Simulation summary

| crystal | symmetry | system | functional | V/N [Å³/atom] |
|---|---|---|---|---|
| orthorhombic PtPdSi | Amm2, #38 | +1.6% biaxial strain parallel to (001) | PET-MAD-S 1.6 (machine-learned potential) | 14.6 |